crystal & space group & case & functional & result \\
\hline
ordered Mg0.125Hg0.875S0.5Se0.5 & P3m1 & +2.4% biaxial strain in (11-20), no Poisson relaxation & PET-OMat-S (machine-learned potential) & elastic strain energy 9.827 meV per atom; mean biaxial stress (tension positive) 2.197 GPa \\
HfZr4Zn & P4/mmm & +1.5% biaxial strain in the (100) plane, other dimensions held & PET-OMat-S (machine-learned potential) & elastic strain energy 6.154 meV per atom; mean biaxial stress (tension positive) 2.921 GPa \\
Mg6S5Se & C2/m & - & PBEsol & polycrystalline shear wave velocity 4.207 km s⁻¹; θ_D from elastic constants 530.5 K \\
Zn6S2Te3Se & P1 & at p = 1 GPa & GLLB-SC & calculated lowest direct bandgap 2.047 eV \\